{"compound": "CoPt4Ni4", "space_group": "I4/mmm", "system": "(100) facet, t_film = 4.0 Å", "method": "PBEsol", "workfunction [eV]": 5.0}
{"compound": "zinc-blende CdS", "space_group": "F-43m", "system": "substitutional iron on the cadmium site (Fe_Cd), 1 of 16 replaced", "method": "HSE06", "remark": "doubtful", "calculated largest E_g near the Fermi energy [eV]": 1.108, "measured": "undoped CdS (sphalerite, F-43m): band gap 2.42 eV (298 K)"}